Computed values

Calculations on B on Ge's site in rutile GeO2 (space group P42/mnm) with r2SCAN with HSE06 band edges + a polaron self-interaction correction (remark: the host's gap may be too narrow; the carriers probably lie mostly on the host's atoms; this method missed its lab check) yield a (0/-) thermodynamic transition level above the valence band edge of 1.40 eV and a (0/-) thermodynamic transition level below the conduction band edge of 2.36 eV.
Calculations on gaseous Co(triaz)2 (triaz: 1,3-diisopropyltriazenido) with r2SCAN-D4//PBE0-D3(BJ) (remark: a ground state's spin is unsure) yield an energy of the doublet relative to the quartet of -10.8 kJ/mol.
Calculations on antipolar orthorhombic (Pbca) ZrO2 doped with 3.12 cat.% Sr, charge-compensated by oxygen vacancies on 1.56% of the O sites (epitaxially strained to the (001) plane of the polar phase at 0% biaxial strain, in its own lowest-energy orientation, single Zr31SrO63 SQS) with r2SCAN+rVV10 (remark: not checked against measurements) yield an energy referenced to the polar Pca21 film of -12.0 meV per formula unit.
With RPBE//r2SCAN+rVV10, we obtain for the reaction Zn* + 2 F* + CH4(g) → Zn vacancy + ZnF(CH3)(g) + HF(g) at a top Zn atom (originally bonded to 4 F and 1 O) on fluorinated w-ZnO(10-10) (11.9 F/nm²) (A = 1.34 nm² per surface cell) (remark: r2SCAN+rVV10 missed its lab check on which materials etch; the surface is metastable, as it has a lower form) a net reaction energy per atom removed of 1.98 eV.
Calculations on hydroxylated MgO(111), with 13.1 bridging OH per nm², after adsorbing 8.7 HF per nm² (0.92 nm² cell) with r2SCAN+rVV10 (remark: a rebuilt layer, which a real surface needn't reach; from a provisional projection) yield a ⟨ICOHP⟩ of intact Mg–O back bonds, before modification, surface Mg sites taking up 2 added F of -1.39 eV and an ICOHP_avg,after of retained Mg–O back bonds for surface Mg coordinated by 2 added F of -1.40 eV.
With PBEsol on rescaled r2SCAN geometries, we obtain for a freestanding [2-1-10]-oriented nanowire, 1.21 nm in diameter, of hexagonal Ru (ruthenium metal) (space group P63/mmc) (23 atoms in one repeat length) (remark: functionals differ widely on its moments; its moments gain little, and may vanish with more k-points) a N(E_F) of 1.22 states/(eV atom).
With HSE, we obtain for a Si-on-Hf substitution (Si_Hf) in monoclinic hafnia (each chemical potential set to the energy per atom of the pure element) (remark: a hybrid suits this metal reservoir poorly; not checked against measurements) a defect formation energy at mid-gap of 4.76 eV, a favored charge state for the Fermi level at the gap center of 0.00 e, an E_form at the VBM (q = +4) of 1.53 eV, an E_form at the VBM (q = +2) of 2.52 eV, an E_form at the VBM (q = 0) of 4.76 eV and an E_form at the VBM (q = -1) of 9.46 eV.
With optB88-vdW//r2SCAN+rVV10, we obtain for the reaction O-H* + MoO2Cl2 → O-MoO2Cl* + HCl at a full inhibitor layer of aniline (bound by aniline + OH* → C6H6N* + H2O; 3.4 per nm²) on amorphous SiO2 with 4.1 OH per nm² (1.45 nm² cell) (remark: not checked against measurements; one patch of a glass that a learned potential made; the slab has a lower form) an energy of the transition state with respect to the separated reactants of 1.05 eV, an E_a from the adsorbed state of 1.76 eV, a ΔE, separated reactants → adsorbed products of -0.21 eV and a reaction energy including product desorption, relative to the separated reactants of 0.19 eV.
With transition-state theory on r2SCAN+rVV10, we obtain for a lone copper adatom at a B step on Cu(111) whose edge has silver in every second site (remark: this method missed its lab check on barriers; the adatom is metastable, as it's lower once it enters or rearranges the surface; the added element's arrangement is assumed) a per-path rate constant for interlayer hopping down the step at 25 °C of 0.90 s⁻¹, a per-path rate constant for interlayer hopping down the step at 100 °C of 290 s⁻¹, a per-path rate constant for interlayer hopping down the step at 250 °C of 210000 s⁻¹ and a per-path rate constant for interlayer hopping down the step at 400 °C of 8e+06 s⁻¹.
With PBEsol + defect scattering theory, we obtain for a Ta-on-Ti substitution (Ta_Ti) in orthorhombic TiSi2 (titanium disilicide) (space group Fddd) (lattice parameters ordered a < b < c) (remark: not checked against measurements) an orientationally averaged specific residual resistivity (dilute limit) of 1.30 μΩ cm per at.%.
With r2SCAN+rVV10, we obtain for tricarbonyl(trimethylenemethane)ruthenium adsorbed on a full inhibitor layer of benzotriazole (bound by benzotriazole + NH2* → C6H4N3* + NH3; 3.4 per nm²) on amorphous Si3N4 surface with 4.3 NH2 nm⁻² and 4.3 NH nm⁻² (slab cell with a surface area of 1.16 nm²) (remark: not checked against measurements; one patch of a glass that a learned potential made; the slab has a lower form) a molecular adsorption energy, E(surface + molecule) − E(surface) − E(molecule) of -0.61 eV.
Calculations on an H atom (neighbours Ga at 1.68 Å (which has 4 O), Zn at 1.99 Å (4 O); nearest O at 2.43 and 2.49 Å) at interstitial H (charge -1; as H on metal; nearest metals Ga at 1.7 Å, Zn at 2.0 Å, Zn at 2.4 Å, Zn at 2.8 Å and Zn at 3.2 Å) in amorphous indium gallium zinc oxide with an atomic ratio of In:Ga:Zn = 2:1:3 with LAK on r2SCAN geometries (remark: such values missed their lab check, which had only other elements; a learned potential made the glass; usually not the lowest form at this charge) yield an electric quadrupole coupling constant C_Q of the ²H nucleus of 0.045 MHz and an EFG asymmetry parameter η of 0.23.
With r2SCAN+rVV10, we obtain for NaCl-type AlN with 16.7% Mg and 8.33% V substitution on the cation sublattice (stress-free, Al36Mg8V4N48 SQS supercell, one configuration) an average QTAIM atomic charge of Al of 2.54 e, an average QTAIM atomic charge of V of 2.03 e, an average QTAIM atomic charge of Mg of 1.71 e and an average QTAIM atomic charge of N of -2.36 e.
Calculations on a single gas-phase pair of neutral Sr and Lu atoms (energetically lowest electronic state obtained) with scalar-relativistic r2SCAN yield a highest occupied one-electron energy level at an internuclear separation of 0.35 Å of -2.67 eV, a highest occupied one-electron energy level at an internuclear separation of 0.4 Å of -3.29 eV, a highest occupied one-electron energy level at an internuclear separation of 0.45 Å of -4.05 eV, a highest occupied one-electron energy level at an internuclear separation of 0.5 Å of -4.00 eV, a highest occupied one-electron energy level at an internuclear separation of 0.6 Å of -4.10 eV and a highest occupied one-electron energy level at an internuclear separation of 0.7 Å of -4.17 eV.
Calculations on a surface Si atom (bonded to N and 2 Si, and to O of the adsorbate; 1.5 Å below the adsorbate-free surface's top heavy atom) beside reacted acetic acid (inserted into a surface Si-Si bond) on Si(100)-(2×1) slab with one NH2 at the same end of every dimer in a row and one H at the opposite end (areal coverage of 0.85 per square nanometer) with HSE06 ΔSCF on r2SCAN+rVV10 geometries (remark: other products may be lower) yield a BE(Si 2p3/2) relative to E_vac of the surface prior to adsorption (single-line experimental calibration) of 104.74 eV and a XPS chemical shift of Si 2p3/2 from the substrate component of 1.39 eV.
Calculations on the gas-phase protolysis WH2Cp2 + HCOOH → WH2(HCOO)Cp + CpH with ωB97X-D3(BJ) yield an entropy of the singlet transition state relative to the separated reactants at 298 K and 1 bar of -166.5 J/(mol K) and a zero-point energy correction to the activation enthalpy from separated reactants (singlet pathway) of 1.7 kJ mol⁻¹.
Calculations on a surface Mo atom (bonded to 10 Mo, and to Ru of the adsorbate; level with the adsorbate-free surface's top heavy atom; one of 2 alike) beside intact adsorbed Ru(EtCp)2 on pristine molybdenum (110) substrate (areal coverage of 0.89 per square nanometer) with PBEsol ΔSCF on r2SCAN+rVV10 geometries (remark: its lab check passed, but had no case like this; partly dissociated, with a bond stretched by over 18%) yield a Mo 3d5/2 core-level binding energy (CLBE, Fermi-level reference, aligned to one measured peak) of 227.66 eV and a XPS chemical shift of Mo 3d5/2 from the substrate component of -0.24 eV.
Calculations on Rh/Rh(100), single adatom at a close-packed step with transition-state theory on PBEsol (remark: the same calculation in r2SCAN+rVV10 missed its lab check on barriers) yield an adatom jump rate per path on the terrace at 25 °C of 3.9e-06 s⁻¹, an adatom jump rate per path on the terrace at 100 °C of 0.015 s⁻¹, an adatom jump rate per path on the terrace at 250 °C of 180 s⁻¹ and an adatom jump rate per path on the terrace at 400 °C of 34000 s⁻¹.
Calculations on a single gas-phase pair of neutral Mg and Cl atoms (lowest-energy state found, with respect to the isolated atoms) with scalar-relativistic LDA (remark: not checked against measurements) yield a pair potential V(r) at r = 0.125 Å of 10352.4 eV, a pair potential V(r) at r = 0.15 Å of 7598.6 eV, a pair potential V(r) at r = 0.2 Å of 4429.0 eV, a pair potential V(r) at r = 0.25 Å of 2780.1 eV, a pair potential V(r) at r = 0.3 Å of 1863.0 eV and a pair potential V(r) at r = 0.35 Å of 1322.8 eV.
With rev-vdW-DF2, we obtain for the P_Mo defect 1.1 Å beneath the Si-terminated surface of tetragonal MoSi2(112) (phosphorus relaxes away from the ideal site) a height of the phosphorus atom over the uppermost atoms of the pristine surface of 0.88 Å, an off-site relaxation distance of phosphorus of 2.20 Å, a nearest-neighbor P–Si distance of 2.25 Å, an AIM atomic charge q_P of -1.02 e and a maximal displacement magnitude among host atoms of 0.87 Å.
With r²SCAN, we obtain for an excess oxygen atom in a-Mo2C (single cell, lowest-energy site, Mo neighbors at 2.03, 2.05, 2.09 and 2.10 Å) (remark: a learned potential made the glass) a lowest of the three normal-mode frequencies of oxygen in a rigid host of 377 cm^-1, an O local vibrational mode (LVM) frequency (middle of three, fixed host) of 550 cm^-1 and a highest of the three O vibrational frequencies with host atoms fixed of 632 cm^-1.
Calculations on the removal of one surface atom as TaF5(g) on rearranged configuration of a-Ta2O5 with surface OH after HF adsorption at 4.7 molecules/nm² (A = 1.27 nm² per surface cell) with rev-vdW-DF2//r2SCAN+rVV10 (remark: not checked against measurements; a rebuilt layer, which a real surface needn't reach; an upper bound; one patch of a glass that a learned potential made) yield a removal energy at the easiest site found, with any ligands taken from the surface of 4.25 eV.
Calculations on subsurface interstitial H under the Ru/Si-terminated CsCl-type RuSi(110) surface (1.4 H atoms/nm², most stable site 2.15 to 4.3 Å deep) with rev-vdW-DF2 (remark: this method missed its lab check on pure metals) yield an incorporation energy of H with μ_H = ½ E(H2) (gas-phase molecule, negative if exothermic) of 1.40 eV and an E_rel with respect to H_ads of 1.64 eV.
With transition-state theory on rev-vdW-DF2//r2SCAN+rVV10, we obtain for MoCl5 adsorbed on a full inhibitor layer of methanethiol (bound by MeSH + OH* → CH3S* + H2O; 4.5 per nm²), less one molecule per cell, on amorphous Al2O3 with 7.2 OH per nm² (1.11 nm² cell, gas at 10 Pa) (remark: not checked against measurements; one patch of a glass that a learned potential made; the slab has a lower form; with estimated vibrations) a log10 of the equilibrium site occupancy (fraction of sites) by the intact molecule at 400 °C, neglecting reactions of -4.6.
Calculations on the gas-phase electron-impact dissociative ionization IrF3(OH) + e⁻ → F⁺ + IrF2(OH) + 2e⁻ with B2GP-PLYP-D3(BJ)//ωB97X-D3(BJ) (remark: not checked against measurements) yield a thermochemical threshold at 0 K of 21.06 eV.
Calculations on a Ca-on-Cu substitution (Ca_Cu) in cubic Cu2O (copper(I) oxide) (space group Pn-3m) with DD-RSH-CAM (remark: spin-orbit coupling matters here, and is left out; a less sure level; this method missed its lab check) yield a (+/0) thermodynamic transition level above the valence band edge of 1.83 eV and a (+/0) thermodynamic transition level below the conduction band edge of 0.52 eV.
With r2SCAN with HSE06 band edges, we obtain for the C interstitial (C_i) in ferroelectric lithium tantalate (space group R3c) (growth conditions chosen to minimise the dopant's formation energy, C chemical potential 0 eV referenced to the element) (remark: a lower state may be missing; not checked against measurements) an E_form at the VBM (q = -2) of 13.82 eV and a defect formation energy at mid-gap of 1.39 eV.
Calculations on the aqueous cleavage of the Si-Si bond of Si(OH)3-SiH2BH3⁻ (a cluster model of boron-doped silicon) by F⁻ (associative attack at 1 molar etchant, with 3 more water molecules included explicitly) with LC-ωPBE-D3(BJ)/SMD//B3LYP-D4 (remark: this method missed its lab check; continuum solvation is poor at so high a charge) yield a G_rel of the reactant complex (RC) at 25 °C, with the infinitely separated reactants set to zero of 31.4 kJ mol⁻¹, a ΔG_TS1 relative to the sum of the isolated reactants (Si–F bond making, T = 25 °C) of 68.7 kJ mol⁻¹, a ΔG(INT) vs. separated reactants (adduct, 25 °C) of 59.3 kJ mol⁻¹, a ΔG‡ measured from the separated reactants at 25 °C (TS2: Si–Si scission and H transfer) of 135.7 kJ mol⁻¹ and a G(product complex) − G(separated reactants) at 25 °C of -63.8 kJ mol⁻¹.
Calculations on interstitial Ni in cubic BAs (space group F-43m) (with the pure elements as reservoirs) with HSE (remark: a lower state may be missing; a hybrid suits this metal reservoir poorly; not checked against measurements) yield a defect formation energy at mid-gap of 2.40 eV, a favored charge state for the Fermi level at the gap center of 0.00 e, an E_form at the VBM (q = +1) of 2.12 eV and an E_form at the VBM (q = 0) of 2.40 eV.
With ωB97M-V/SMD//B3LYP-D4, we obtain for the aqueous cleavage of the Si-N bond of SiCl(OH)2-NHSiH3 (a cluster model of nitride with leftover Cl) by HF (3 further explicit waters, etchant at 1 mol/L, associative path) (remark: this method missed its lab check; ωB97M-V's Si-N barriers are far below those from measured etch rates) an overall free-energy barrier ΔG‡ (25 °C, largest climb from the reactants or any earlier minimum) of 42.8 kJ mol⁻¹, a log10 of the Eyring rate constant per bond (s⁻¹) at 25 °C and 1 M etchant of 5.3 and a log k_2 (Eyring, per bond, k_2 in M⁻¹ s⁻¹, 25 °C, infinite dilution) of 5.3.
With r2SCAN+rVV10, we obtain for wurtzite Al0.67Sc0.33N doped with 25% Ga on the cation sites (no applied stress, one quasirandom Al20Sc16Ga12N48 supercell, single-domain homogeneous reversal by way of the h-BN-type structure) a transition-state volume per cation of 22.40 Å³, an axial ratio c/a at the transition state of 1.274 and a calculated band gap (at the transition state) of 2.06 eV.
With B2GP-PLYP-D3(BJ)//ωB97X-D3(BJ), we obtain for the polar dissociation of an isolated HfCl4(AsH3) molecule to HfCl4⁻ and AsH3⁺ by electron impact (remark: not checked against measurements) a thermochemical threshold at 0 K of 9.01 eV.